DFT results

tetragonal Sr₂Au₄Al₃Ge (P-4m2) by r²SCAN → density of states at the Fermi energy 0.36 per eV per atom
tetragonal K₃TcH₈ (I-42m) by r²SCAN → nearest-neighbour Tc–H distance 1.68 angstrom, nearest-neighbour K–H distance 2.62 angstrom
tetragonal Th₅Sc₃ (P4/mmm) by r²SCAN → total DOS at the Fermi energy calculated with SOC 1.27 per eV per atom
rhombohedral YTi₃Fe₈ (R3m) by r2SCAN + SOC → MCA constant -0.0069 MJ/m³, magnetocrystalline energy -0.0007 meV per magnetic atom, μ₀M_spin 0.94 T
tetragonal CaFeCoSi₂ (I-4m2) by r²SCAN → calculated bandgap 0.00 eV
monoclinic Cu₂HgBr₆ (C2/c) by r2SCAN+U+rVV10 → nearest-neighbour Cu–Br distance 2.37 angstrom, nearest-neighbour Hg–Br distance 2.60 angstrom
Pb2AuI7 (P-1) by r2SCAN+rVV10 shifted to the HSE06 gap → n (λ = 589 nm, E at 39° to c) 2.44, index of refraction at 45° to the b-axis for a wavelength of 589 nm 2.70, index of refraction at 48° to the b-axis for a wavelength of 589 nm 3.54
C14 MgCo2 (P63/mmc) by r²SCAN → ⟨V_Bader⟩(Mg) 5.6 Å^3, ⟨V_Bader⟩(Co) 17.0 Å^3